clean Al(111) + 10.9 F/nm², recoil ejection of AlF from the surface, outward normal recoil of the entire AlF group, E = 8.323 eV (4 Al-F bonds to the substrate, Al depth 1.55 Å from the topmost atom), 0.83 nm² lateral cell, 0 K, 1 trajectory, ejected fragment = kicked atoms + ligands carried along − any that split off; r²SCAN molecular dynamics; rise of the departing fragment at a time of 9.01 fs: 0.51 Å; rise of the departing fragment at a time of 21.26 fs: 1.06 Å; rise of the departing fragment at a time of 36.84 fs: 1.53 Å; rise of the departing fragment at a time of 59.1 fs: 2.02 Å; rise of the departing fragment at a time of 86.66 fs: 2.52 Å; rise of the departing fragment at a time of 119.35 fs: 3.04 Å
amino-functionalized m-HfO2(001) with bridging NH2 at 3.8 per nm² and bridging OH at 3.8 per nm², recoil ejection of Hf from the surface, kick along the outward normal to the Hf atom, which has 5 Hf-O and 1 Hf-N bonds to the surface and lies 2.15 Å below the highest atom, 1.06 nm² cell at 0 K, one trajectory after a recoil of 12.29 eV, the departing fragment being the kicked atoms with any ligands that hung on them, less any that have broken away; r²SCAN molecular dynamics (remark: may be off, as the trajectory didn't conserve energy well); rise of the departing fragment at a time of 206.8 fs: 3.51 Å; rise of the departing fragment at a time of 260.8 fs: 4.01 Å; rise of the departing fragment at a time of 325.3 fs: 4.50 Å; rise of the departing fragment at a time of 394.3 fs: 5.01 Å; rise of the departing fragment at a time of 454.3 fs: 5.51 Å; rise of the departing fragment at a time of 515.8 fs: 6.01 Å